DFT results

crystal  case  theory  remark  molecular E_ads, negative for exothermic adsorption [eV]
amorphous HfO2 with 6.7 OH/nm²  H2O adsorbed on a full inhibitor layer of 2,2,6,6-tetramethyl-3,5-heptanedione (enol) (bound by Hthd + OH* → C11H19O2* + H2O; 1.7 per nm²), supercell area of 1.19 nm²  r2SCAN+rVV10  this method missed its lab check on layers' densities and losses; one patch of a glass that a learned potential made  -1.15